Relaxed structures from a DFT study of In on As's site near the interface of HfO2 on In-terminated InAs(001)

They can include metastable forms and reference structures, such as a clean host or a free molecule. Learned potentials proposed many of the starting structures, and made any amorphous part.

A periodic cell (As79H4Hf84In97O190, charge +2), relaxed in HSE06:
454
Lattice="12.2171 12.2171 0 -12.2171 12.2171 0 -0.5656 0.4822 28.2393" pbc="T T T"
O -11.353 12.96 0.034
O 0.862 12.974 0.048
In -0.245 2.762 0.208
In -0.203 14.984 0.234
In -6.332 15.488 0.195
In 5.902 15.521 0.212
In -3.615 6.894 0.41
In -3.613 19.102 0.406
In -2.918 11.892 0.458
In 9.294 11.863 0.46
In -9.36 12.349 0.7
In 2.873 12.367 0.697
In 2.71 6.531 0.77
In 2.734 18.754 0.768
As -1.585 7.982 1.626
As -1.576 20.161 1.637
As 1.119 4.646 1.672
As -4.85 4.916 1.727
As 1.222 16.829 1.724
As -4.858 17.113 1.709
As -4.865 10.801 1.796
As 7.353 10.759 1.809
As 10.352 13.816 1.849
As -7.698 8.024 1.866
As 4.503 8.023 1.868
As -1.843 13.83 1.868
As -7.667 13.906 1.923
As 4.584 13.901 1.919
As 1.331 10.732 2.021
As 1.319 22.93 2.028
In 2.771 3.204 3.148
In -0.363 6.233 3.204
In -3.417 15.475 3.249
In -0.29 18.435 3.189
In 5.854 6.301 3.333
In -3.213 9.3 3.265
In 9.011 9.258 3.266
In 2.92 15.45 3.256
In 8.842 15.501 3.26
In -6.327 6.347 3.375
In -6.271 12.329 3.433
In 5.971 12.324 3.431
In 11.972 12.332 3.352
In -0.208 12.352 3.373
In 2.88 9.283 3.5
In 2.894 21.493 3.494
As 4.151 4.823 4.704
As 1.312 1.692 4.798
As -1.802 4.727 4.824
As 1.223 7.711 4.819
As 1.388 13.908 4.809
As -1.728 16.845 4.805
As 1.279 19.883 4.835
As 7.45 7.745 4.902
As -4.738 7.829 4.864
As 10.43 10.815 4.88
As -1.794 10.875 4.877
As 7.447 13.932 4.891
As -4.828 13.979 4.933
As 4.355 16.999 4.851
As -7.808 10.844 4.974
As 4.434 10.827 4.969
In -6.687 15.446 6.197
In -2.902 18.681 6.19
In -0.223 3.205 6.318
In -0.245 9.302 6.338
In -0.159 21.529 6.32
In 2.702 6.233 6.389
In -3.281 6.262 6.385
In -6.252 9.318 6.438
In -9.435 12.369 6.36
In -3.28 12.404 6.424
In 2.869 12.396 6.39
In 8.969 12.39 6.402
In -0.109 15.395 6.373
In 5.881 15.459 6.372
In 2.834 18.469 6.417
In 5.992 9.335 6.455
As 4.338 7.778 7.841
In -4.803 16.683 7.787
As -1.694 1.675 7.897
As -1.743 7.784 7.902
As 1.36 10.786 7.851
As -7.958 13.902 7.907
As -1.62 13.855 7.896
As 4.351 13.945 7.92
As 7.391 16.985 7.911
As 4.392 20.001 7.909
As 1.343 23.009 7.898
As 1.217 4.746 7.951
As -4.739 10.844 7.981
As 7.479 10.859 7.985
As 1.314 16.967 7.964
As -1.639 20.035 7.978
In -3.239 3.241 9.35
In 2.747 3.216 9.434
In -0.143 12.265 9.416
In -6.334 12.41 9.372
In 5.86 12.391 9.416
In -0.209 24.516 9.396
In -0.256 6.32 9.505
In -9.295 9.325 9.454
In -3.219 9.262 9.502
In 2.844 9.31 9.461
In -2.884 15.529 9.468
In 2.852 15.456 9.487
In -0.108 18.542 9.54
In 5.884 18.502 9.476
In -3.224 21.516 9.487
In 5.521 6.561 9.774
As -4.723 14.041 10.709
As 7.452 13.927 10.825
As -10.967 13.866 10.929
As 1.306 13.866 10.922
As -1.828 4.795 10.97
As -4.808 7.781 11.039
As 1.309 7.832 11.045
As -1.58 10.712 10.987
As 4.428 10.789 10.961
As -7.767 10.851 10.961
As 4.315 17.046 11.024
As -4.765 19.974 11.046
As -1.579 22.914 10.999
As 4.218 4.753 11.068
As -1.642 17.084 11.109
As 1.392 20.09 11.071
In -3.287 12.305 12.153
In 8.928 12.251 12.208
In -6.191 15.514 12.324
In 5.993 15.519 12.334
In -0.316 3.194 12.385
In 2.844 12.331 12.399
In -9.385 12.353 12.385
In -0.186 15.386 12.471
In -3.311 6.276 12.616
In -6.241 9.373 12.603
In 5.951 9.357 12.629
In 2.721 6.35 12.7
In -3.287 18.473 12.68
In 2.83 18.566 12.668
In -0.034 9.362 12.773
In -0.008 21.575 12.776
As -7.701 13.888 13.661
As -1.988 13.918 13.719
As 4.513 13.871 13.676
As 10.214 13.9 13.737
As -4.464 10.815 13.918
As 1.23 4.567 14.03
As 7.742 10.759 13.957
As 1.311 16.825 14.069
As -4.88 16.9 14.15
As 7.344 16.905 14.139
As -1.635 7.648 14.163
As -7.891 7.973 14.187
As 4.283 7.953 14.18
As 1.501 11.048 14.242
As -10.706 11.06 14.241
As -1.616 19.873 14.187
In 6.017 12.336 15.124
In -6.193 12.35 15.115
In -9.106 15.382 15.229
In -0.405 0.43 15.311
In -0.415 12.645 15.312
In 3.141 15.372 15.262
In -0.695 5.541 15.519
In -3.672 14.935 15.507
In 8.529 14.944 15.505
In -0.666 17.748 15.522
In -6.632 18.316 15.496
In 5.614 18.323 15.505
In -2.745 9.382 15.778
In -2.75 21.602 15.794
In -8.975 9.729 15.952
In 3.228 9.734 15.962
O -1.134 10.799 16.045
O -1.131 23.014 16.042
O -2.128 4.134 16.117
O 3.916 4.911 16.055
O -2.116 16.349 16.113
O 3.953 17.123 16.07
O -7.065 10.83 16.219
O 5.14 10.817 16.226
O -5.523 13.917 16.43
O 6.685 13.903 16.435
O -9.513 13.942 16.59
O 2.727 13.93 16.618
O -0.153 1.977 16.791
O -0.143 14.195 16.786
H 8.171 9.333 16.92
H -4.084 9.356 16.854
O -2.789 13.929 17.188
O 9.414 13.934 17.187
O 1.568 9.268 17.315
O 1.578 21.49 17.31
O -1.352 8.374 17.549
O 5.626 6.336 17.634
O 5.631 18.565 17.648
O -1.334 20.587 17.559
O -0.431 5.386 17.683
O -3.779 6.555 17.657
O -0.425 17.597 17.686
O -3.776 18.768 17.65
Hf -0.25 22.35 17.745
Hf -1.508 3.229 17.826
O -8.084 9.072 17.809
O 4.124 9.061 17.809
Hf -0.256 10.134 17.75
Hf -1.499 15.448 17.828
Hf -10.761 13.918 18.024
Hf 1.457 13.911 18.031
Hf 3.868 5.302 18.07
Hf 3.88 17.523 18.077
Hf -6.53 10.378 18.176
Hf 5.678 10.37 18.185
O -11.424 11.948 18.301
O 0.789 11.944 18.303
Hf -6.367 14.044 18.27
Hf 5.843 14.037 18.274
O -7.516 15.588 18.3
O 4.706 15.589 18.313
O 2.283 3.931 18.547
Hf -1.978 6.727 18.501
O -4.679 11.409 18.526
O 7.533 11.399 18.523
O -7.298 12.3 18.491
O 4.913 12.293 18.497
Hf -1.975 18.941 18.501
O -2.102 10.898 18.609
O 10.115 10.899 18.602
O 2.289 16.15 18.553
O 2.296 6.548 18.689
O 2.302 18.767 18.692
Hf -3.134 12.722 18.803
Hf 9.078 12.718 18.797
Hf -5.129 6.825 19.002
O -5.296 8.9 18.988
O 6.909 8.89 18.997
Hf -5.13 19.033 18.991
O -2.472 4.597 19.137
Hf 2.578 8.685 19.091
O -2.469 16.815 19.134
Hf 2.585 20.907 19.086
O 0.111 3.098 19.195
O 0.116 15.313 19.197
O -4.652 14.26 19.257
O 7.558 14.252 19.26
Hf 0.773 5.17 19.437
Hf 0.781 17.388 19.439
O -2.186 2.129 19.638
O -2.181 14.351 19.641
O 0.462 9.618 19.68
Hf -3.581 9.975 19.732
Hf 8.637 9.97 19.724
O -9.606 13.533 19.671
O 2.605 13.528 19.682
O 0.467 21.836 19.677
O -9.317 10.605 19.758
O 2.896 10.602 19.76
O -3.194 7.789 19.865
O -3.197 20.001 19.859
O 4.359 5.136 20.04
O -0.463 6.872 19.966
O 4.362 17.353 20.05
O -0.461 19.086 19.966
O -4.974 5.089 20.082
O -4.975 17.305 20.077
O -7.887 7.932 20.189
O 4.326 7.93 20.19
O -6.877 10.469 20.236
O 5.335 10.466 20.243
Hf -8.731 15.448 20.22
Hf 3.488 15.449 20.225
Hf -3.746 15.731 20.316
Hf 8.466 15.727 20.314
Hf -10.998 11.501 20.412
Hf 1.218 11.499 20.419
O -7.156 14.122 20.414
O 5.057 14.116 20.42
Hf -7.979 12.141 20.453
Hf 4.235 12.139 20.46
O -0.483 12.532 20.586
O 11.734 12.532 20.585
O -3.209 11.857 20.735
O 9.006 11.851 20.728
O 2.141 4.909 20.983
O 2.144 17.127 20.989
Hf -0.685 2.382 21.103
O 1.83 7.86 21.105
Hf -0.68 14.6 21.107
O 1.832 20.08 21.104
O -2.001 9.542 21.243
O -2 21.755 21.235
Hf -0.066 8.422 21.272
Hf -0.064 20.639 21.267
O -0.294 4.546 21.388
Hf 3.458 6.518 21.416
O -0.29 16.762 21.391
Hf 3.458 18.741 21.418
O -5.344 7.32 21.462
Hf -6.609 8.922 21.5
Hf 5.61 8.915 21.5
O -5.343 19.531 21.47
O -4.551 9.777 21.7
O 7.668 9.773 21.696
O 1.211 2.529 21.842
O -9.575 12.184 21.818
O 2.64 12.179 21.827
O 1.215 14.747 21.848
O -6.423 12.359 21.908
O 5.793 12.356 21.914
O -2.499 3.25 21.978
Hf -3.35 7.967 22.015
O -5.246 15.517 22.021
O -2.494 15.465 21.982
O 6.966 15.517 22.023
O -3.342 18.081 22.046
Hf -3.348 20.181 22.011
O -3.347 5.87 22.052
Hf -1.653 11.518 22.09
Hf 10.562 11.517 22.084
O 0.39 10.453 22.173
O 0.39 22.67 22.169
Hf -5.322 5.317 22.32
O -8.492 15.123 22.262
O 3.728 15.124 22.269
Hf -5.318 17.534 22.326
O -7.223 17.836 22.517
O 4.994 17.846 22.52
Hf -6.708 14.191 22.592
Hf 5.51 14.188 22.599
O -1.058 1.176 22.703
O -1.367 7.457 22.654
O -1.05 13.392 22.708
O -1.365 19.672 22.651
Hf -1.664 5.103 22.806
O -7.999 8.072 22.778
O 4.221 8.063 22.779
Hf -1.659 17.32 22.807
Hf 1.411 4.469 22.874
Hf 1.415 16.687 22.881
O -6.641 10.115 23.233
O 5.578 10.106 23.234
Hf -5.079 11.42 23.173
Hf 7.137 11.415 23.173
Hf -9.897 13.679 23.219
Hf 2.322 13.679 23.225
O 2.723 5.889 23.305
O 2.724 18.111 23.308
O -3.194 12.26 23.412
O 9.02 12.255 23.406
O 0.076 5.632 23.824
O 0.079 17.852 23.828
O -3.62 8.073 23.977
Hf -2.39 14.168 23.983
Hf 9.82 14.167 23.98
O -3.62 20.284 23.973
O -1.147 3.522 24.125
O -1.382 10.636 24.056
O -8.138 13.283 24.098
O -5.524 13.293 24.088
O 4.079 13.281 24.104
O 6.696 13.289 24.092
O -1.139 15.739 24.128
O -1.384 22.848 24.051
O 1.885 3.17 24.317
O -5.35 5.351 24.339
O 1.89 15.388 24.325
O -5.347 17.565 24.341
Hf 4.509 6.157 24.426
Hf 0.714 10.605 24.387
O -11.203 12.65 24.35
O 1.02 12.652 24.364
Hf 4.511 18.381 24.428
Hf 0.714 22.82 24.376
Hf -7.962 9.266 24.558
Hf 4.254 9.258 24.557
O -2.393 5.749 24.681
O 0.372 8.601 24.708
O -9.482 10.59 24.714
O 2.736 10.585 24.718
O -2.391 17.963 24.682
O 0.373 20.816 24.706
Hf -1.636 7.84 24.805
Hf -1.633 20.054 24.802
O -3.836 15.242 24.902
O 8.376 15.241 24.902
O -4.472 10.546 24.972
O 7.746 10.541 24.971
O -6.467 7.829 25.062
O 5.75 7.822 25.062
O 3.18 7.657 25.265
O 3.181 19.88 25.266
O -8.091 16.773 25.424
O 4.127 16.78 25.427
O -1.591 13.171 25.527
O 10.62 13.167 25.524
Hf -0.638 4.822 25.705
Hf -4.746 8.588 25.724
Hf 7.472 8.583 25.719
Hf -2.616 11.209 25.665
Hf 9.603 11.203 25.663
Hf -0.635 17.037 25.711
Hf -3.976 4.882 25.87
Hf -3.968 17.096 25.873
O -2.531 9.139 26.044
Hf 3.905 12.249 25.998
Hf -8.312 12.259 25.994
Hf -5.218 14.043 25.956
Hf 7.001 14.038 25.963
O -2.532 21.35 26.04
Hf 1.336 7.386 26.107
O -7.187 10.446 26.058
O 5.03 10.433 26.06
Hf 1.338 19.602 26.106
O 1.366 5.354 26.175
O -0.692 6.828 26.243
O 1.37 17.571 26.183
O -0.69 19.045 26.243
Hf 2.529 3.685 26.285
O 0.219 11.125 26.334
Hf -11.887 13.237 26.285
Hf 0.33 13.234 26.298
Hf 2.536 15.903 26.292
O 0.217 23.341 26.323
O -9.8 13.666 26.505
O 2.421 13.659 26.525
O 0.257 3.135 26.563
O -4.136 6.762 26.625
O 0.267 15.356 26.573
O -4.133 18.974 26.625
O -4.001 12.714 26.665
O 8.215 12.702 26.672
O -6.942 13.478 26.688
O 5.281 13.461 26.685
O -2.188 4.339 26.961
O -5.319 15.861 26.972
O 6.897 15.861 26.972
O -2.18 16.561 26.971
H 2.871 6.722 27.43
H 2.878 18.939 27.423
O -5.311 8.908 27.666
O 6.91 8.897 27.666
O -2.135 11.178 27.682
O 10.083 11.157 27.682
O 0.986 8.459 27.759
O 0.987 20.67 27.76
O -8.716 11.497 27.86
O 3.512 11.493 27.869
O -8.845 16.284 27.987
O 3.385 16.281 27.99
In -0.399 10.042 28.191
In -7.046 10.119 28.213
In 5.169 10.105 28.213
In -0.38 22.268 28.177

A periodic cell (As79H4Hf84In97O190, charge +1, net moment 1 μB), relaxed in HSE06:
454
Lattice="12.2171 12.2171 0 -12.2171 12.2171 0 -0.5656 0.4822 28.2393" pbc="T T T"
O -11.34 12.957 0.039
O 0.899 12.964 0.051
In -0.216 2.754 0.228
In -0.166 14.979 0.244
In -6.318 15.499 0.213
In 5.913 15.502 0.219
In -3.611 6.882 0.409
In -2.903 11.888 0.449
In -3.602 19.099 0.41
In 9.296 11.837 0.479
In -9.354 12.345 0.714
In 2.886 12.342 0.721
In 2.737 6.516 0.776
In 2.764 18.746 0.757
As -1.57 7.958 1.617
As -1.569 20.164 1.643
As 1.166 4.629 1.71
As -4.842 4.905 1.732
As 1.258 16.827 1.714
As -4.844 17.116 1.726
As 7.374 10.713 1.842
As -4.848 10.781 1.776
As -7.69 8.026 1.87
As 4.529 7.999 1.885
As -1.819 13.815 1.852
As 10.357 13.808 1.85
As -7.658 13.906 1.928
As 4.61 13.879 1.921
As 1.343 10.701 2.028
As 1.325 22.926 2.036
In 2.83 3.212 3.22
In -0.34 6.225 3.213
In 2.947 15.441 3.244
In -3.361 15.484 3.239
In -0.258 18.439 3.171
In 9.014 9.193 3.337
In -3.196 9.281 3.253
In 8.852 15.492 3.273
In -6.318 6.342 3.376
In 5.898 6.309 3.392
In -6.259 12.303 3.404
In -0.191 12.338 3.366
In 5.991 12.298 3.443
In 11.975 12.328 3.364
In 2.901 9.262 3.513
In 2.9 21.491 3.506
As -1.656 16.848 4.745
As 1.318 1.692 4.812
As -1.79 4.724 4.829
As 4.253 4.797 4.809
As 1.253 7.681 4.83
As 1.434 13.877 4.785
As 1.287 19.886 4.837
As -4.729 7.828 4.863
As -1.769 10.843 4.862
As 10.434 10.811 4.891
As -4.773 13.922 4.868
As 7.457 13.92 4.9
As 4.365 16.994 4.851
As 4.464 10.795 4.98
As -7.8 10.852 4.973
As -4.702 19.87 5.005
In -6.552 15.316 6.211
In -0.213 3.208 6.339
In -0.217 9.286 6.336
In -0.066 15.398 6.302
In -0.186 21.497 6.334
In -3.272 6.261 6.386
In 2.759 6.256 6.439
In -6.25 9.318 6.434
In -9.429 12.373 6.375
In -3.265 12.368 6.396
In 2.893 12.369 6.39
In 8.96 12.365 6.425
In 5.886 15.45 6.373
In -2.973 18.35 6.396
In 2.835 18.463 6.414
In 5.982 9.259 6.481
As -1.575 13.831 7.811
As -1.737 7.787 7.902
As 4.297 7.817 7.925
As 1.355 10.797 7.854
As -7.961 13.922 7.934
As 4.358 13.938 7.922
As 10.521 13.886 7.9
As 7.396 16.984 7.91
As 4.393 20.003 7.905
As 1.335 23.002 7.893
As 1.231 4.751 7.959
As 7.474 10.824 7.993
As -4.741 10.851 7.977
In -5.011 16.962 7.994
As 1.305 16.966 7.954
As -1.678 20.006 7.953
In -2.861 15.477 9.326
In -3.237 3.239 9.354
In -9.299 9.329 9.448
In -0.137 12.281 9.4
In -6.337 12.42 9.371
In 5.864 12.371 9.412
In -0.213 24.508 9.4
In 2.759 3.258 9.49
In -0.249 6.323 9.508
In -3.217 9.273 9.493
In 2.83 9.333 9.48
In 2.847 15.46 9.47
In 5.885 18.503 9.47
In -0.126 18.569 9.516
In -3.252 21.458 9.518
In 5.637 6.329 9.607
As -4.764 14.139 10.652
As 7.449 13.923 10.821
As 1.24 1.651 10.928
As 1.285 13.893 10.917
As -1.828 4.799 10.97
As -4.805 7.786 11.031
As -1.6 10.75 10.974
As 4.408 10.815 10.981
As -7.771 10.857 10.96
As 4.312 17.047 11.015
As -1.724 17.097 11.021
As -1.59 22.9 10.99
As 4.141 4.837 11.127
As 7.353 7.773 11.053
As 1.28 7.862 11.056
As 1.389 20.091 11.064
In -3.285 12.395 12.097
In 8.941 12.259 12.2
In 5.992 15.52 12.325
In -6.251 15.59 12.307
In -0.313 3.205 12.394
In -9.394 12.362 12.384
In 2.823 12.359 12.397
In -0.241 15.431 12.42
In -3.306 6.286 12.613
In -6.254 9.366 12.586
In 5.934 9.362 12.629
In -3.331 18.528 12.631
In 2.681 6.386 12.726
In 2.828 18.573 12.656
In -0.059 9.385 12.769
In -0.017 21.575 12.768
As -7.714 13.912 13.647
As -1.997 13.95 13.722
As 4.493 13.896 13.677
As 10.215 13.907 13.74
As -4.499 10.897 13.85
As 7.707 10.808 13.952
As 1.271 16.848 14.04
As 1.193 4.6 14.053
As -4.885 16.922 14.138
As 7.343 16.907 14.13
As -1.661 7.681 14.172
As -7.89 7.974 14.187
As 4.265 7.974 14.197
As -10.708 11.059 14.238
As 1.487 11.064 14.239
As -1.641 19.886 14.172
In -6.23 12.381 15.119
In 5.987 12.366 15.136
In -9.134 15.398 15.218
In 3.101 15.393 15.246
In -0.404 0.433 15.312
In -0.415 12.658 15.302
In -0.732 5.559 15.533
In 8.523 14.944 15.507
In -3.692 14.957 15.508
In -0.694 17.77 15.519
In -6.644 18.324 15.491
In 5.608 18.314 15.5
In -2.836 9.518 15.633
In -2.808 21.679 15.703
In -8.979 9.735 15.948
In 3.22 9.738 15.963
O -1.166 10.818 16.037
O -1.145 23.019 16.035
O -2.153 4.14 16.134
O 3.908 4.912 16.057
O -2.131 16.36 16.118
O 3.93 17.133 16.064
O -7.061 10.835 16.214
O 5.129 10.832 16.233
O -5.534 13.929 16.435
O 6.679 13.922 16.444
O 2.703 13.944 16.602
O -9.522 13.95 16.58
O -0.16 1.981 16.793
H -4.056 9.359 16.836
O -0.157 14.2 16.784
H 8.218 9.308 16.933
O -2.805 13.939 17.188
O 9.41 13.931 17.192
O 1.565 9.278 17.311
O 1.577 21.494 17.306
O 5.621 6.336 17.636
O -1.32 8.359 17.587
O 5.627 18.558 17.644
O -1.309 20.573 17.577
O -0.441 5.381 17.693
O -3.781 6.546 17.666
Hf -0.285 10.112 17.734
O -0.43 17.595 17.685
O -3.779 18.762 17.657
Hf -0.267 22.333 17.735
Hf -1.514 3.229 17.832
O -8.084 9.076 17.803
O 4.123 9.065 17.814
Hf -1.506 15.453 17.826
Hf -10.765 13.918 18.02
Hf 1.447 13.909 18.027
Hf 3.864 5.303 18.07
Hf 3.871 17.523 18.074
Hf -6.529 10.379 18.172
Hf 5.673 10.373 18.186
O 0.785 11.949 18.303
O -11.425 11.95 18.298
Hf -6.371 14.049 18.277
Hf 5.842 14.044 18.283
O -7.522 15.59 18.306
O 4.698 15.591 18.314
Hf -1.98 6.731 18.511
O -4.678 11.411 18.525
O 7.533 11.399 18.522
O -7.299 12.302 18.49
O 4.913 12.299 18.501
Hf -1.977 18.945 18.503
O 2.279 3.932 18.551
O -2.103 10.902 18.612
O 10.117 10.899 18.605
O 2.284 16.155 18.552
O 2.291 6.55 18.69
O 2.298 18.771 18.69
Hf -3.135 12.725 18.803
Hf 9.078 12.717 18.8
Hf -5.134 6.82 19
O -5.292 8.9 18.976
O 6.907 8.891 18.993
Hf -5.135 19.032 18.99
Hf 2.573 8.689 19.086
O -2.469 16.814 19.142
Hf 2.582 20.909 19.08
O 0.109 3.095 19.198
O -2.473 4.592 19.152
O 0.112 15.312 19.196
O -4.656 14.259 19.264
O 7.558 14.252 19.268
Hf 0.769 5.169 19.439
Hf 0.775 17.387 19.438
O 10.03 14.343 19.644
O -2.183 14.351 19.641
O 0.46 9.62 19.673
Hf -3.58 9.975 19.731
Hf 8.636 9.967 19.72
O -9.608 13.531 19.667
O 2.606 13.534 19.674
O 0.468 21.837 19.671
O -9.315 10.604 19.757
O 2.897 10.604 19.759
O -3.199 7.792 19.869
O -3.2 20.004 19.86
O 4.353 5.136 20.043
O -0.464 6.863 19.981
O 4.358 17.356 20.047
O -0.463 19.082 19.973
O -4.978 5.086 20.086
O -4.978 17.304 20.079
O -7.884 7.933 20.185
O 4.327 7.931 20.192
O -6.873 10.469 20.233
O 5.335 10.469 20.245
Hf -8.738 15.449 20.223
Hf 3.482 15.451 20.225
Hf -3.747 15.732 20.32
Hf 8.466 15.726 20.322
Hf -11 11.503 20.398
Hf 1.212 11.499 20.401
O -7.161 14.122 20.417
O 5.054 14.12 20.424
Hf -7.98 12.14 20.452
Hf 4.232 12.141 20.462
O -0.487 12.532 20.589
O 11.732 12.53 20.584
O 9.005 11.848 20.73
O -3.212 11.858 20.738
O 2.138 4.912 20.986
O 2.141 17.129 20.987
Hf -0.683 2.381 21.105
O 1.831 7.866 21.104
Hf -0.683 14.6 21.107
O 1.833 20.083 21.1
O -2.002 9.543 21.243
O -1.999 21.754 21.235
Hf -0.065 8.425 21.268
Hf -0.064 20.641 21.264
O -0.294 4.539 21.394
Hf 3.457 6.521 21.415
O -0.29 16.759 21.393
Hf 3.457 18.742 21.413
O -5.344 7.32 21.466
Hf -6.609 8.921 21.498
Hf 5.61 8.916 21.5
O -5.342 19.532 21.472
O -4.551 9.777 21.699
O 7.669 9.772 21.695
O 1.217 2.529 21.838
O -9.577 12.185 21.814
O 2.634 12.183 21.819
O 1.214 14.747 21.845
O -6.421 12.359 21.906
O 5.794 12.358 21.914
O -2.498 3.245 21.986
Hf -3.348 7.966 22.016
O -5.249 15.518 22.024
O -2.494 15.466 21.984
O 6.966 15.517 22.03
O -3.341 18.081 22.045
Hf -3.347 20.181 22.011
O -3.344 5.868 22.052
Hf -1.651 11.518 22.09
Hf 10.564 11.515 22.083
O 0.389 10.452 22.17
O 0.39 22.669 22.167
Hf -5.32 5.318 22.325
O -8.492 15.126 22.265
O 3.726 15.127 22.27
Hf -5.318 17.534 22.328
O -7.223 17.838 22.516
O 4.995 17.848 22.517
Hf -6.709 14.19 22.593
Hf 5.507 14.188 22.603
O -1.048 1.172 22.706
O -1.365 7.459 22.656
O -1.052 13.393 22.709
O -1.364 19.673 22.652
Hf -1.662 5.101 22.809
O -8 8.074 22.774
O 4.222 8.064 22.78
Hf -1.659 17.319 22.808
Hf 1.412 4.469 22.877
Hf 1.415 16.686 22.879
O -6.641 10.116 23.231
O 5.582 10.107 23.235
Hf -5.077 11.419 23.17
Hf 7.141 11.416 23.172
Hf -9.897 13.677 23.219
Hf 2.32 13.678 23.224
O 2.723 5.891 23.306
O 2.723 18.112 23.304
O -3.19 12.254 23.422
O 9.024 12.259 23.403
O 0.078 5.633 23.828
O 0.081 17.85 23.829
O -3.618 8.066 23.977
Hf -2.383 14.164 23.994
Hf 9.828 14.164 23.98
O -3.618 20.283 23.974
O -1.14 3.519 24.129
O -1.376 10.632 24.057
O -8.137 13.28 24.095
O -5.522 13.291 24.086
O 4.082 13.279 24.098
O 6.698 13.285 24.096
O -1.136 15.737 24.13
O -1.383 22.849 24.053
O 1.884 3.168 24.318
O -5.345 5.345 24.341
O 1.888 15.387 24.322
O -5.347 17.564 24.342
Hf 4.512 6.157 24.424
Hf 0.721 10.6 24.383
O -11.2 12.648 24.353
O 1.018 12.647 24.358
Hf 4.509 18.38 24.424
Hf 0.714 22.819 24.376
Hf -7.961 9.265 24.555
Hf 4.261 9.257 24.56
O -2.389 5.744 24.684
O 0.378 8.597 24.712
O -9.481 10.589 24.711
O 2.744 10.587 24.714
O -2.389 17.962 24.681
O 0.375 20.814 24.706
Hf -1.631 7.835 24.805
Hf -1.631 20.051 24.802
O -3.834 15.24 24.902
O 8.384 15.233 24.905
O -4.473 10.538 24.968
O 7.752 10.54 24.97
O -6.466 7.826 25.057
O 5.755 7.819 25.062
O 3.184 7.656 25.267
O 3.18 19.88 25.258
O -8.09 16.768 25.415
O 4.127 16.776 25.418
O -1.581 13.164 25.532
O 10.624 13.163 25.527
Hf -0.635 4.817 25.712
Hf -4.744 8.58 25.722
Hf 7.476 8.582 25.721
Hf -2.615 11.203 25.659
Hf 9.607 11.201 25.67
Hf -0.633 17.033 25.714
Hf -3.969 4.875 25.875
Hf -3.963 17.093 25.879
O -2.53 9.134 26.041
Hf 3.912 12.247 25.998
Hf -8.313 12.255 25.995
Hf -5.216 14.04 25.956
Hf 7.012 14.029 25.968
O -2.529 21.347 26.041
Hf 1.342 7.38 26.113
O -7.189 10.438 26.059
O 5.037 10.427 26.065
Hf 1.34 19.598 26.105
O 1.37 5.349 26.181
O -0.688 6.825 26.246
O 1.372 17.567 26.188
O -0.687 19.042 26.242
Hf 2.536 3.681 26.286
O 0.239 11.117 26.334
Hf -11.881 13.232 26.29
Hf 0.345 13.224 26.3
Hf 2.541 15.897 26.289
O 0.222 23.337 26.325
O -9.795 13.666 26.501
O 2.43 13.657 26.503
O 0.262 3.132 26.572
O -4.134 6.753 26.623
O 0.27 15.347 26.572
O -4.129 18.972 26.625
O -3.996 12.709 26.658
O 8.218 12.691 26.686
O -6.937 13.467 26.683
O 5.287 13.459 26.683
O -2.182 4.34 26.967
O -5.315 15.857 26.974
O 6.905 15.852 26.974
O -2.179 16.562 26.968
H 2.883 6.714 27.428
H 2.902 18.945 27.407
O -5.308 8.894 27.663
O 6.919 8.895 27.667
O -2.122 11.171 27.673
O 10.093 11.153 27.685
O 1 8.446 27.766
O 0.997 20.664 27.759
O -8.714 11.498 27.863
O 3.524 11.49 27.87
O -8.828 16.283 27.981
O 3.4 16.268 27.983
In -0.388 10.031 28.19
In -7.043 10.112 28.211
In 5.18 10.099 28.225
In -0.376 22.257 28.187
